{"compound": "vacuum-separated ZrO2 (011) slab containing 8 cation planes and constructed from the non-centrosymmetric orthorhombic structure (space group Pca2_1)", "system": "[001] polar axis, 1×2 in-plane cell, 1 OH⁻ per 76 Å² cell bound to the positive side, each balanced by one H⁺ bound to the negative side", "method": "r²SCAN+rVV10", "remark": "not checked against measurements", "percent change in the distance between cation planes 7 and 8 with respect to the bulk (counting from the positively polarized surface) [%]": -13.7}